Q: What does r²SCAN+rVV10 give for (0001)-oriented wurtzite GaN between short-circuited (110)-oriented CoAl electrodes (8 cation planes thick, CsCl-type CoAl strained to fit the film, abrupt single-domain model, at the interface that the polarization points toward) (remark: not checked against measurements)?
A: The 2D density of Ga(film)···Co(electrode) close contacts is 11.4 per nm², the shortest distance from a film gallium atom to an electrode cobalt atom is 2.39 Å, the mean contact distance between the film's gallium and the electrode's cobalt atoms is 2.61 Å, the 2D density of Ga(film)···Al(electrode) close contacts is 11.4 per nm², the shortest distance from a film gallium atom to an electrode aluminum atom is 2.82 Å and the mean contact distance between the film's gallium and the electrode's aluminum atoms is 2.85 Å.